DFT results

At the HSE06 hybrid DFT level, rhombohedral CdHfO3 in R-3, no. 148 shows an energy at which optical absorption first reaches 10 per micrometre of 5.607 eV, a spectral reflectance at 589 nm of 10.23 %, an index of refraction at 589 nm of 1.940, an imaginary part of the refractive index at 589 nm of 0.000, an index of refraction at 193 nm of 2.413 and an imaginary part of the refractive index at 193 nm of 0.330.
At the MVS level, triclinic In4HfSn2O12 in P1, no. 1 shows an energy at which optical absorption first reaches 10 per micrometre of 4.373 eV, a spectral reflectance at 589 nm of 11.41 %, an index of refraction at 589 nm of 2.020, an imaginary part of the refractive index at 589 nm of 0.000, an index of refraction at 193 nm of 2.216 and an imaginary part of the refractive index at 193 nm of 0.532.
At the MVS level, a neutral vacancy on the O sublattice (VO) (next to 2 In and 1 Ta) in tetragonal InTaO4 in I41md, no. 109 (periodic cell with 24 atoms) shows an energy at which optical absorption first reaches 10 per micrometre of 2.843 eV, a spectral reflectance at 589 nm of 16.03 %, an index of refraction at 589 nm of 2.336, an imaginary part of the refractive index at 589 nm of 0.000, an index of refraction at 193 nm of 2.135 and an imaginary part of the refractive index at 193 nm of 1.350.
At the HSE06 hybrid DFT level, monoclinic NaSbSeS in P2/m, no. 10 shows an energy at which optical absorption first reaches 10 per micrometre of 2.188 eV, a spectral reflectance at 589 nm of 34.52 %, an index of refraction at 589 nm of 3.819, an imaginary part of the refractive index at 589 nm of 0.327, an index of refraction at 193 nm of 1.171 and an imaginary part of the refractive index at 193 nm of 2.437.
According to r2SCAN meta-GGA, InCrBF6 in P1 has an energy at which optical absorption first reaches 10 per micrometre of 3.457 eV, a spectral reflectance at 589 nm of 8.466 %, an index of refraction at 589 nm of 1.808, an imaginary part of the refractive index at 589 nm of 0.127, an index of refraction at 193 nm of 1.427 and an imaginary part of the refractive index at 193 nm of 0.559.
At the r2SCAN meta-GGA level, Lu2NbVO8 in I-4m2 shows an energy at which optical absorption first reaches 10 per micrometre of 4.131 eV, a spectral reflectance at 589 nm of 13.88 %, an index of refraction at 589 nm of 2.187, an imaginary part of the refractive index at 589 nm of 0.000, an index of refraction at 193 nm of 2.314 and an imaginary part of the refractive index at 193 nm of 1.045.
According to B1WC, CdAl4SbAs3Se in Pm has an energy at which optical absorption first reaches 10 per micrometre of 3.133 eV, a spectral reflectance at 589 nm of 28.15 %, an index of refraction at 589 nm of 3.260, an imaginary part of the refractive index at 589 nm of 0.012, an index of refraction at 193 nm of 1.641 and an imaginary part of the refractive index at 193 nm of 2.827.
At the mBEEF level, montroydite (HgO) shows an energy at which optical absorption first reaches 10 per micrometre of 2.812 eV, a spectral reflectance at 589 nm of 21.37 %, an index of refraction at 589 nm of 2.696, an imaginary part of the refractive index at 589 nm of 0.233, an index of refraction at 193 nm of 1.817 and an imaginary part of the refractive index at 193 nm of 1.154. As measured, HgO (Pnma) has a refractive index of 2.37 (yellow).
At the r²SCAN+rVV10 level, rhombohedral Ge3AsO4F3 in R3, no. 146 shows an energy at which optical absorption first reaches 10 per micrometre of 4.443 eV, a spectral reflectance at 589 nm of 9.943 %, an index of refraction at 589 nm of 1.921, an imaginary part of the refractive index at 589 nm of 0.000, an index of refraction at 193 nm of 2.083 and an imaginary part of the refractive index at 193 nm of 0.778.
According to MN15-L, monoclinic Ga2Al2BP5 in Cm, no. 8 has an energy at which optical absorption first reaches 10 per micrometre of 3.797 eV, a spectral reflectance at 589 nm of 26.30 %, an index of refraction at 589 nm of 3.106, an imaginary part of the refractive index at 589 nm of 0.017, an index of refraction at 193 nm of 1.926 and an imaginary part of the refractive index at 193 nm of 3.115.
At the sX-LDA level, hexagonal PtS2 in P63mc, no. 186 shows an energy at which optical absorption first reaches 10 per micrometre of 1.822 eV, a spectral reflectance at 589 nm of 46.87 %, an index of refraction at 589 nm of 4.881, an imaginary part of the refractive index at 589 nm of 1.470, an index of refraction at 193 nm of 2.023 and an imaginary part of the refractive index at 193 nm of 1.105.
At the r²SCANh level, SrScAgTe3 in Cmcm shows an energy at which optical absorption first reaches 10 per micrometre of 2.209 eV, a spectral reflectance at 589 nm of 32.50 %, an index of refraction at 589 nm of 3.615, an imaginary part of the refractive index at 589 nm of 0.350, an index of refraction at 193 nm of 1.850 and an imaginary part of the refractive index at 193 nm of 1.927.
At the mBJ level, monoclinic Li5CuO4 in C2/m, no. 12 shows an energy at which optical absorption first reaches 10 per micrometre of 2.694 eV, a spectral reflectance at 589 nm of 12.98 %, an index of refraction at 589 nm of 2.126, an imaginary part of the refractive index at 589 nm of 0.000, an index of refraction at 193 nm of 1.385 and an imaginary part of the refractive index at 193 nm of 0.034.
According to HSE06 hybrid DFT, monoclinic BaCaAl4O8 in Pm, no. 6 has an energy at which optical absorption first reaches 10 per micrometre of 6.926 eV, a spectral reflectance at 589 nm of 7.256 %, an index of refraction at 589 nm of 1.737, an imaginary part of the refractive index at 589 nm of 0.000, an index of refraction at 193 nm of 2.019 and an imaginary part of the refractive index at 193 nm of 0.048.
At the r2SCAN meta-GGA level, trigonal ScInCr2O8 in P-3m1, no. 164 shows an energy at which optical absorption first reaches 10 per micrometre of 1.693 eV, a spectral reflectance at 589 nm of 27.07 %, an index of refraction at 589 nm of 1.942, an imaginary part of the refractive index at 589 nm of 1.413, an index of refraction at 193 nm of 2.298 and an imaginary part of the refractive index at 193 nm of 1.265.
At the DFT (PBEsol) level, monoclinic Cd2Zn2Hg2S3Se3 in Cm, no. 8 shows an energy at which optical absorption first reaches 10 per micrometre of 2.093 eV, a spectral reflectance at 589 nm of 27.29 %, an index of refraction at 589 nm of 3.106, an imaginary part of the refractive index at 589 nm of 0.477, an index of refraction at 193 nm of 1.946 and an imaginary part of the refractive index at 193 nm of 1.651.
At the DD-RSH-CAM level, monoclinic Sc2TaNbO8 in P2, no. 3 shows an energy at which optical absorption first reaches 10 per micrometre of 6.231 eV, a spectral reflectance at 589 nm of 12.37 %, an index of refraction at 589 nm of 2.085, an imaginary part of the refractive index at 589 nm of 0.000, an index of refraction at 193 nm of 2.990 and an imaginary part of the refractive index at 193 nm of 0.328.
According to HSE06 hybrid DFT, monoclinic Pb8Se3S5 in P2/m, no. 10 has an energy at which optical absorption first reaches 10 per micrometre of 1.880 eV, a spectral reflectance at 589 nm of 42.84 %, an index of refraction at 589 nm of 4.675, an imaginary part of the refractive index at 589 nm of 0.711, an index of refraction at 193 nm of 0.784 and an imaginary part of the refractive index at 193 nm of 1.750.
According to DFT (PBEsol), orthorhombic BeGeP2 in Fdd2, no. 43 has an energy at which optical absorption first reaches 10 per micrometre of 2.510 eV, a spectral reflectance at 589 nm of 36.43 %, an index of refraction at 589 nm of 4.041, an imaginary part of the refractive index at 589 nm of 0.122, an index of refraction at 193 nm of 1.444 and an imaginary part of the refractive index at 193 nm of 2.976.
At the TASK level, tetragonal SnC6Si in I-4, no. 82 shows an energy at which optical absorption first reaches 10 per micrometre of 4.176 eV, a spectral reflectance at 589 nm of 23.78 %, an index of refraction at 589 nm of 2.904, an imaginary part of the refractive index at 589 nm of 0.016, an index of refraction at 193 nm of 3.815 and an imaginary part of the refractive index at 193 nm of 1.569.
At the M06-2X level, Se2Te in C2 (remark: doubtful) shows an energy at which optical absorption first reaches 10 per micrometre of 3.557 eV, a spectral reflectance at 589 nm of 37.92 %, an index of refraction at 589 nm of 4.206, an imaginary part of the refractive index at 589 nm of 0.000, an index of refraction at 193 nm of 1.087 and an imaginary part of the refractive index at 193 nm of 3.865.
At the HSE06 hybrid DFT level, orthorhombic FeOsIn6 in Pmn21, no. 31 shows an energy at which optical absorption first reaches 10 per micrometre of 1.462 eV, a spectral reflectance at 589 nm of 44.11 %, an index of refraction at 589 nm of 4.590, an imaginary part of the refractive index at 589 nm of 1.264, an index of refraction at 193 nm of 1.081 and an imaginary part of the refractive index at 193 nm of 2.861.
At the MVS level, orthorhombic Be8S7O in Imm2, no. 44 shows an energy at which optical absorption first reaches 10 per micrometre of 5.845 eV, a spectral reflectance at 589 nm of 14.64 %, an index of refraction at 589 nm of 2.239, an imaginary part of the refractive index at 589 nm of 0.000, an index of refraction at 193 nm of 3.350 and an imaginary part of the refractive index at 193 nm of 0.421.
According to DFT (PBEsol), β-BeO has an energy at which optical absorption first reaches 10 per micrometre of 7.798 eV, a spectral reflectance at 589 nm of 7.459 %, an index of refraction at 589 nm of 1.751, an imaginary part of the refractive index at 589 nm of 0.000, an index of refraction at 193 nm of 1.949 and an imaginary part of the refractive index at 193 nm of 0.000. When BeO (bromellite (wurtzite type), P63mc) is measured, the refractive index is 1.719 (at 589 nm).
At the SCAN level, RaAlSiH in P3m1 shows an energy at which optical absorption first reaches 10 per micrometre of 1.562 eV, a spectral reflectance at 589 nm of 42.26 %, an index of refraction at 589 nm of 4.340, an imaginary part of the refractive index at 589 nm of 1.244, an index of refraction at 193 nm of 0.954 and an imaginary part of the refractive index at 193 nm of 1.719.
At the DFT (PBEsol) level, tetragonal Ba2SiGeN4 in I-4, no. 82 shows an energy at which optical absorption first reaches 10 per micrometre of 3.162 eV, a spectral reflectance at 589 nm of 21.62 %, an index of refraction at 589 nm of 2.738, an imaginary part of the refractive index at 589 nm of 0.000, an index of refraction at 193 nm of 2.359 and an imaginary part of the refractive index at 193 nm of 1.636.
According to HSE06 hybrid DFT, monoclinic Ca4GeTe2S3 in C2, no. 5 has an energy at which optical absorption first reaches 10 per micrometre of 3.364 eV, a spectral reflectance at 589 nm of 20.53 %, an index of refraction at 589 nm of 2.657, an imaginary part of the refractive index at 589 nm of 0.000, an index of refraction at 193 nm of 2.067 and an imaginary part of the refractive index at 193 nm of 1.783.
According to r²SCAN0, monoclinic HfSn2S6 in C2/m, no. 12 has an energy at which optical absorption first reaches 10 per micrometre of 3.618 eV, a spectral reflectance at 589 nm of 20.37 %, an index of refraction at 589 nm of 2.645, an imaginary part of the refractive index at 589 nm of 0.000, an index of refraction at 193 nm of 2.678 and an imaginary part of the refractive index at 193 nm of 0.993.
At the r2SCAN meta-GGA level, cubic Ca4H7F in P-43m, no. 215 shows an energy at which optical absorption first reaches 10 per micrometre of 4.267 eV, a spectral reflectance at 589 nm of 10.15 %, an index of refraction at 589 nm of 1.933, an imaginary part of the refractive index at 589 nm of 0.064, an index of refraction at 193 nm of 1.653 and an imaginary part of the refractive index at 193 nm of 0.679.
At the MN15 level, CuAg3Zn2Zr2Se8 in C2 shows an energy at which optical absorption first reaches 10 per micrometre of 4.269 eV, a spectral reflectance at 589 nm of 20.79 %, an index of refraction at 589 nm of 2.676, an imaginary part of the refractive index at 589 nm of 0.000, an index of refraction at 193 nm of 2.242 and an imaginary part of the refractive index at 193 nm of 1.943.
According to DFT (PBEsol), tetragonal ScNbO4 in I41/a, no. 88 has an energy at which optical absorption first reaches 10 per micrometre of 3.760 eV, a spectral reflectance at 589 nm of 19.79 %, an index of refraction at 589 nm of 2.603, an imaginary part of the refractive index at 589 nm of 0.000, an index of refraction at 193 nm of 2.741 and an imaginary part of the refractive index at 193 nm of 1.658.
At the DFT (PBEsol) level, In3GaS6 in P1 shows an energy at which optical absorption first reaches 10 per micrometre of 2.774 eV, a spectral reflectance at 589 nm of 24.04 %, an index of refraction at 589 nm of 2.911, an imaginary part of the refractive index at 589 nm of 0.179, an index of refraction at 193 nm of 2.187 and an imaginary part of the refractive index at 193 nm of 1.995.